Calculations on the LiTbSe$_{2}$ (11-20) surface in R-3m (4.0 Å thick film) with HISS yield a highest spin moment of any atom of 6.000 μB.